DFT results

Task: estimate the hybrid DFT (HSE06) result for interstitial O near the interface of amorphous ZrO2 on amorphous SiO2 (0.4 Å into the amorphous ZrO2 from interface 1, bonded to 1 O + 1 Zr at charge +2, bonded to 1 Si + 1 Zr at charge -2) (remark: one site in one model; includes a wider rearrangement of the stack; not converged with the cell's size; this method missed its lab check; includes rebonding).
Answer: charge transition level above the a-ZrO2 VBM for +1 → 0, at the fixed geometry of the initial charge state 3.44 eV, Franck-Condon relaxation energy in charge state 0 after the vertical transition from +1 2.12 eV and 1D configuration coordinate offset ΔQ, charge states +1/0 10.7 amu^½ Å